Simulation summary

crystal & symmetry & case & functional & remark & result & observed \\
\hline
dissociation of adsorbed CH$_2$ into adsorbed CH and H on C-precovered Ir(111) (3.9 C atoms per nm²) & - & cell cross-section 1.03 nm^2 & rev-vdW-DF2 & this method missed its lab check on clean surfaces' barriers; the layer rearranges into a lower form than its reference; the search may have missed a lower arrangement of the layer & reverse reaction barrier with respect to separately adsorbed products 0.49 eV & - \\
the aqueous cleavage of the Si-O bond of Si(OH)3-OH by HF & - & no further explicit waters, etchant at 1 mol/L, associative path & r2SCAN-D4/SMD//B3LYP-D4 & this method missed its lab check; in ωB97M-V/SMD it lies below a neighboring minimum, so is no barrier from that side & G(TS2) − G(separated reactants) for the Si–O bond-breaking step at 25 °C 0.1 kJ/mol & - \\
GaN & P63mc & wurtzite structure, in biaxial tension in (10-10), equal strains in the plane, free along its normal & r2SCAN & - & frequency of the softest non-translational phonon mode in a small supercell under 8% biaxial strain (negative values denote imaginary modes) 3.05 THz; frequency of the softest non-translational phonon mode in a small supercell under 12% biaxial strain (negative values denote imaginary modes) 2.92 THz & - \\
diamond cubic Si & Fd-3m & Pt on Si's site next to interstitial F, charge 0, spin 1/2, about Cs symmetry, nucleus: Si with 3 Si at 2.34 to 2.36 Å and 1 Pt at 2.35 Å, 2.35 Å from the atom with the most spin, mean of 2 alike & HSE06 & sensitive to the k-mesh & site spin magnetisation (Voronoi-cell integration) 0.155 electrons; net s-electron spin within the atom's projector augmented-wave sphere 0.011 electrons; local p-channel spin population (PAW-sphere projection) 0.054 electrons; d-projected spin magnetization within the atom's PAW sphere 0.001 electrons & - \\
AbA CaC-stacked van der Waals heterostructure of monolayer WSSe (S-W-Se, S side down) on monolayer WSe$_2$ & - & anion positions in capital letters, lowest plane first, strained to remove the lattice mismatch & r2SCAN+rVV10 & not checked against measurements & valence band maximum at the K point with respect to the top-surface vacuum level -4.603 eV; layer-projected weight of the valence band maximum (VBM) on layer 1 from the bottom 100 %; layer-projected weight of the valence band maximum (VBM) on layer 2 from the bottom 0.00 %; CBM at K vs. vacuum (top surface) -3.644 eV; CBM weight on layer 1 from the bottom 0.00 %; CBM weight on layer 2 from the bottom 100 % & - \\
gas-phase protolysis Ir(EtCp)(cod) + N2H4 → Ir(NH2NH)(cod) + EtCpH & - & EtCpH: 1-ethylcyclopentadiene, cod: 1,5-cyclooctadiene & ωB97X-D3(BJ) & - & entropy of activation at 298 K and 1 bar (singlet pathway, from separated reactants) -176.7 J/(mol K); ΔE$_{ZPE}$ (singlet TS minus separated reactants) -6.3 kJ/mol & - \\
tetragonal (P42/nmc) phase of HfO$_2$ doped with Gd on 12.5% of cation sites, with 3.12% of the O sites vacant for charge compensation & - & ε$_{xx}$ = ε$_{yy}$ = -2% referred to the polar phase's (001) plane, this phase's own lowest-energy orientation, one SQS realization, Hf$_{28}$Gd$_4$O$_{62}$ & r2SCAN+rVV10 & the tetragonal cell is distorted, and is tetragonal only on average & cell volume normalised by the number of cation sites 33.10 Å³; (σ$_{xx}$ + σ$_{yy}$)/2 with z along the plane normal, tensile positive -6.3 GPa & - \\
the reaction SiClF* → SiCl* + F* on Si-terminated MnP-type RhSi(011) (axes b < a < c) & - & - & RPBE//rev-vdW-DF2 & not checked against measurements & ΔE$_{rxn}$ (species adsorbed separately) -0.19 eV & - \\
Σ33 (714)[11-2] symmetric tilt grain boundary in CsCl-type NiAl & - & - & LAK + Landauer transport & the same calculation in r2SCAN missed its lab check on pure metals' clean boundaries & RA 0.714 fΩ m²; average probability of electron reflection 42.2 %; Landauer conductance per unit area 0.5913 ×10¹⁵ S/m² & - \\
3C-SiC & F-43m & Pd on Si's site & r2SCAN & the spin is unsure & local magnetic moment on the Pd atom in charge state -1, within its PAW sphere 0.92 μB & - \\
gas-phase dissociative ionization e⁻ + GaMe2(iPr) → GaMe2⁺ + iPr + 2 e⁻ & - & - & B2GP-PLYP-D3(BJ)//ωB97X-D3(BJ) & not checked against measurements & thermodynamic threshold (T = 0 K) 8.68 eV & - \\
amorphous InGaZnO4 of low density (5.53 g/cm³) & - & 12 O atoms (those within 4 Å of the defect) at an O vacancy holding one H (charge -1; as H on metal; the missing O was bonded to 2 In and 1 Ga; nearest metals Ga at 2.0 Å, In at 2.6 Å, In at 2.9 Å, Ga at 2.9 Å and Zn at 3.3 Å) & r2SCAN & not checked against measurements; a learned potential made the glass; metals trap two of the electrons, and in HSE06 such forms are almost never as stable as charge +1; without the cell's charged background, about 0.2 eV higher per unit of positive charge & average initial-state O 1s BE shift vs. the same atoms in the defect-free cell 0.10 eV & - \\
Ru(EtCp)2 adsorbed on β-Si3N4(0001) with 6.0 NH2 and 6.0 NH per nm² & - & coverage 0.67 × 10¹⁴ cm⁻², molecular state & RPBE-D3//r2SCAN+rVV10 & not checked against measurements & adsorption energy E$_{ads}$ (negative = exothermic) -0.80 eV & - \\
amorphous In-Ga-Zn oxide (In:Ga:Zn = 2:1:2) & - & O atom (bonded to 1 In and 2 Ga; to 2 In and 2 Ga without the defect; 3.32 Å from the defect) at an O vacancy (charge +2; the missing O was bonded to 2 In, 1 Ga and 1 Zn; nearest metals Zn at 1.9 Å, Ga at 2.0 Å, In at 2.4 Å, In at 2.6 Å and Ga at 3.3 Å) & r2SCAN & such values missed their lab check; a learned potential made the glass & ¹⁷O quadrupole coupling C_Q (eQV_zz/h) 4.57 MHz; quadrupolar asymmetry 0.64 & - \\
the gas-phase reaction MoBr5 + NH3 → MoBr4(NH2) + HBr & - & - & transition-state theory on ωB97M-V//PBE0-D3(BJ) & not checked against measurements; the barrier from the reactants' complex may be much higher & log10 k$_{eff}$ (s⁻¹) per molecule at 100 Pa co-reactant pressure and 200 °C -2.5; log10 k$_{eff}$ (s⁻¹) per molecule at 100 Pa co-reactant pressure and 300 °C -1.7; log10 k$_{eff}$ (s⁻¹) per molecule at 100 Pa co-reactant pressure and 400 °C -1.2 & - \\
NbGe2 & P6222 & - & r2SCAN & - & unit-cell edge length a 4.978 Å; lattice parameter c 6.777 Å & a = 4.957 Å (CrSi2 type) \\
amorphous indium gallium zinc oxide with an atomic ratio of In:Ga:Zn = 3:1:1 & - & O atom (neighbours In at 2.01 Å (which has 5 O), In at 2.04 Å (3 O), In at 2.11 Å (6 O); 2.74 Å from the defect) at an O vacancy holding one H (charge 0; as H on metal; the missing O was bonded to 4 In; nearest metals In at 2.1 Å, In at 2.1 Å, In at 2.6 Å, In at 2.6 Å and In at 2.9 Å) & LAK on r2SCAN geometries & a learned potential made the glass; it may ionize in a larger cell; this form is never the stable one in HSE06 & s-channel spin population in the atom's projector augmented-wave sphere 0.003 electrons; l = 1 projected spin population in the atom's PAW augmentation sphere 0.067 electrons & - \\
gas-phase reaction TiHCl3 → TiCl2 + HCl & - & - & transition-state theory on ωB97M(2)//PBE0-D3(BJ) & not checked against measurements; the products need a change of spin & log10 of the HPL rate constant k∞ in s⁻¹ at 200 °C -11.1; log10 of the HPL rate constant k∞ in s⁻¹ at 300 °C -6.7; log10 of the HPL rate constant k∞ in s⁻¹ at 400 °C -3.6 & - \\
bare ruthenium(0001) & - & reaction Hf(NEtMe)4 → Hf(NEtMe)3* + NEtMe* (Hf(NEtMe)4 = tetrakis(ethylmethylamido)hafnium) at a full inhibitor layer of butylphosphonic acid (bound by BuPO3H2 → PC4H10O3* + ½ H2; 5.7 per nm²), lateral cell area 1.57 nm², under 10 Pa of gas & transition-state theory on rev-vdW-DF2//r2SCAN+rVV10 & not checked against measurements; a surface atom is drawn up, over an unknown barrier; from a constrained structure, not a true saddle; the final products' energy is unknown; the reference layer relaxed to a lower form; the top may be a constrained point on the way into the layer; with estimated vibrations & log₁₀ of the net reaction rate per surface site (s⁻¹) at 150 °C, side reactions ignored -82.5; log₁₀ of the net reaction rate per surface site (s⁻¹) at 250 °C, side reactions ignored -68.1; log₁₀ of the net reaction rate per surface site (s⁻¹) at 350 °C, side reactions ignored -58.2 & - \\
vacuum-separated Hf$_{0.5}$Zr$_{0.5}$O$_2$ (100) slab containing 6 cation planes and constructed from the non-centrosymmetric orthorhombic structure (space group Pca2_1) & - & P ∥ c, alternating Hf/Zr planes, 1 H$_2$O(ads)/26 Å² on each face & r2SCAN+rVV10 & not checked against measurements & cation sublattice layer spacing L1–L2 (L1 at the positive face of the polarization P) 2.627 Å; cation sublattice layer spacing L2–L3 (L1 at the positive face of the polarization P) 2.633 Å; cation sublattice layer spacing L3–L4 (L1 at the positive face of the polarization P) 2.631 Å; cation sublattice layer spacing L4–L5 (L1 at the positive face of the polarization P) 2.635 Å; cation sublattice layer spacing L5–L6 (L1 at the positive face of the polarization P) 2.625 Å & - \\
alpha-quartz SiO2 & P3221 & C on O's site next to interstitial F, charge -1, C1 symmetry & r2SCAN & - & bond length r(F–C) in the defect centre 1.456 Å; total magnetic moment (spin contribution) 0 μB & - \\
amorphous indium gallium zinc oxide with an atomic ratio of In:Ga:Zn = 1:3:6 & - & O atom (of a hydroxyl; neighbours Ga at 1.91 Å (which has 5 O), In at 2.23 Å (6 O), Zn at 2.24 Å (6 O); H at 0.994 Å; 0.99 Å from the defect) at interstitial H (charge +1; as a hydroxyl; nearest metals Ga at 2.3 Å, Zn at 2.5 Å, In at 2.6 Å, In at 2.9 Å and Ga at 2.9 Å), convolved with a 1 eV broadening function, energies calibrated on the observed peak of ZnO & r2SCAN with half a core hole & such values missed their lab check; a learned potential made the glass & O K-edge onset energy (σ = 0.25 Mb) 533.82 eV; spectral centroid E$_c$ of the oxygen K-edge absorption in the range 528 to 548 eV 540.53 eV; position of the 1st of 3 absorption peaks at the O K edge 535.7 eV; energy of the 2nd of 3 peaks in the O K-edge XANES 540.4 eV; hν at O K-edge XAS peak 3 of 3 546.5 eV & - \\
dissociation of adsorbed SiI$_2$ into adsorbed SiI and I on the Si-terminated (111) surface of C54-phase TiSi$_2$ with 17.6 preadsorbed Si atoms per nm² & - & cell cross-section 1.36 nm^2 & optB88-vdW//rev-vdW-DF2 & not checked against measurements; the surface itself rearranges; the layer rearranges into a lower form than its reference; the layer has a lower arrangement that the search missed; the search may have missed a lower arrangement of the layer & ΔE$_{rxn}$ (species adsorbed separately) -0.59 eV & - \\
TiCl$_4$ on AlN(10$\bar{1}$0) capped by one F per surface Al and one H per surface N & - & coverage 1.08 × 10¹⁴ cm⁻², molecular state & HSE06-D3//r2SCAN+rVV10 & not checked against measurements & adsorption energy E$_{ads}$ (negative = exothermic) -0.97 eV & - \\
RhCl(PF3)2* → Rh(PF3)2* + Cl* on Rh(111) precovered with 3.8 NH/nm² & - & A = 1.57 nm² & harmonic transition-state theory on RPBE//rev-vdW-DF2 & it may split as it lands; may be too fast, as any rise to the separated fragments isn't counted & lg(k$_{fwd}$/s⁻¹) at 200 °C 9.4; lg(k$_{fwd}$/s⁻¹) at 300 °C 10.0; lg(k$_{fwd}$/s⁻¹) at 400 °C 10.5 & - \\
cubic diamond (C) & - & substitutional Ga, lowest-energy configuration for each charge state & HSE06 & - & relaxation volume in charge state -1 with the Fermi level at the valence band maximum 10.8 Å³; relaxation volume at charge -1, Fermi level at the bottom of the conduction band 9.9 Å³; sensitivity of the defect formation energy to biaxial tensile strain in the (001) plane, charge state -1, electron chemical potential at the VBM -558 meV/%; dE_f/dε (uniaxial stress ∥ [110], tensile ε > 0, q = -1, E$_F$ = E$_{VBM}$) -276 meV/% & - \\
palladium–barium neutral-atom pair in isolation & - & unrestricted formalism, lowest electronic state obtained & scalar-relativistic ωB97M-V & unlike r2SCAN's & N$_α$ − N$_β$ at R = 0.7 Å 4 & - \\
the gas-phase dissociation TiClBr3⁺ → TiBr3 + Cl⁺ & - & - & ωB97M-V//ωB97X-D3(BJ) & not checked against measurements & D(0 K) 6.20 eV & - \\
AlMe3 adsorbed on fluorinated bixbyite In2O3(111), with 3.4 bridging F per nm² & - & coverage 0.56 per nm², reacted: split into AlC2H6 (on F) and CH3 (on O), 1 Al-C bond opened & RPBE-D3//r2SCAN+rVV10 & not checked against measurements; electrons probably enter the slab's conduction band, so it's sensitive to the cell and method; counts from the monomer, though the vapour can be largely dimers; other products may be lower & adsorption energy of the reacted state relative to the gas-phase molecule (negative if exothermic) -2.41 eV & - \\
silver interstitial in amorphous NbN & - & initial guess: largest voids, structure relaxed, mean across sites & PBEsol on r2SCAN geometries & the same calculation in r2SCAN missed its lab check; a learned potential made the glass; the glass settled further at some sites; other atoms move most in some hops; some hops don't start from their lowest state; single hops understate the barrier to diffusion & E$_m$ of the easiest single hop 2.12 eV; saddle-point energy of the lowest-barrier hop relative to bulk Ag 3.32 eV & - \\
cubic AlSb & - & Si dopant on a Sb site, defect charge -1, concentration 1e20 cm⁻³, carrier-phonon scattering not included & r2SCAN + T-matrix and Boltzmann transport & this method missed its lab check on dopants that give free carriers & lattice thermal conductivity at 300 K with defect scattering from the mass difference only 33.5 W/m·K & - \\
tetragonal (P42/nmc) HfO2 with Y on 12.5% of the cation sites and compensating vacancies on 3.12% of the O sites, with the dopants clustered on neighbouring sites & - & no external stress, supercell composition Hf$_{28}$Y$_4$O$_{62}$ & r2SCAN+rVV10 & - & cell volume normalised by the number of cation sites 33.36 Å³ & - \\